DFT results

crystal  symmetry  system  functional  out-of-plane strain normal to (0001) [%]
Ru7Rh2Ni  P3m1  -4.5% biaxial strain in the (0001) plane  r2SCAN  2.866